Computed values

| Formula | Space group | System | Theory | Lowest Γ-point phonon frequency excluding acoustic modes (imaginary reported as negative) [cm⁻¹] |
|---|---|---|---|---|
| WNi2 | Immm, No. 71 | biaxial ε_∥ = +1%, (001) plane | PBEsol | 137.5 |